Computed values

According to r2SCAN+rVV10, CsS2SeTi in P-1, no. 2 has an average Bader charge of Cs of 0.83 e, an average Bader charge of Ti of 1.80 e, an average Bader charge of Se of -0.57 e and an average Bader charge of S of -1.03 e.
According to r2SCAN meta-GGA, AcInO6Te in P-31c, no. 163 has an average Bader charge of In of 1.98 e, an average Bader charge of Ac of 2.43 e, an average Bader charge of Te of 3.42 e and an average Bader charge of O of -1.31 e.
According to r2SCAN meta-GGA, Al3Hf3Pd2Rh in P-62m, no. 189 has an average Bader charge of Hf of 1.65 e, an average Bader charge of Rh of -3.45 e, an average Bader charge of Pd of -2.60 e and an average Bader charge of Al of 1.24 e.
At the r2SCAN meta-GGA level, Sc4HfCu5 in P4/mmm shows an average Bader charge of Sc of 1.49 e, an average Bader charge of Hf of 1.33 e and an average Bader charge of Cu of -1.46 e.
According to r2SCAN meta-GGA, FePRe in Pnma, no. 62 has an average Bader charge of Re of 0.42 e, an average Bader charge of Fe of 0.18 e and an average Bader charge of P of -0.60 e.
According to r2SCAN meta-GGA, AsLaPt3 in I4mm, no. 107 has an average Bader charge of La of 1.70 e, an average Bader charge of Pt of -0.60 e and an average Bader charge of As of 0.10 e.
According to r2SCAN meta-GGA, Ca3Ga4Ge2 in C2/m, no. 12 has an average Bader charge of Ca of 1.39 e, an average Bader charge of Ga of -0.49 e and an average Bader charge of Ge of -1.11 e.
At the r2SCAN meta-GGA level, C3Ta4 in C2/m, no. 12 shows an average Bader charge of Ta of 1.47 e and an average Bader charge of C of -1.96 e.